Calculated properties

| Compound | Space group | Theory | Remark | Result |
|---|---|---|---|---|
| orthorhombic nickel palladium germanide (NiPdGe) | Pnma | r²SCAN | - | energy of formation -0.41 eV per atom |
| FeTiAsSe2 | P21/m | r²SCAN+rVV10 | - | largest atomic moment 2.86 μB; magnetisation 0.00 T; size of the spin polarisation at Fermi level 0.00 %; lead of parallel spins over the best other order -59 meV per magnetic atom |
| hexagonal Be5C2H2 | P63mc | r²SCAN | - | net moment 0.00 μB per atom |
| trigonal intermetallic Cu6Sn | P-3 | r²SCAN | - | density 8.63 g/cm³; energy above competing phases 35 meV/atom; cohesive energy 3.77 eV/atom; states at Fermi level 0.31 per eV per atom |
| KTP-type NaV(PO4)F | - | r²SCAN+U | - | shear modulus 48 GPa; Young's modulus 113 GPa |
| tetragonal intermetallic Y2Cr3Sn5 | P4/mnc | r²SCAN | - | density 6.75 g/cm³; energy above competing phases 123 meV/atom; cohesive energy 3.76 eV/atom; states at Fermi level 0.42 per eV per atom |
| tetragonal NiBSb2 | I4/mmm | r²SCAN+rVV10 | - | density 7.01 g/cm³; energy above competing phases 266 meV/atom; cohesive energy 4.09 eV/atom; states at Fermi level 0.34 per eV per atom |
| orthorhombic cobalt boride (Co6B) | Cmcm | r²SCAN | the magnetic order is undecided | magnetisation 1.64 T; size of the spin polarisation at Fermi level 64 %; lead of parallel spins over the best other order 0.0 meV per magnetic atom |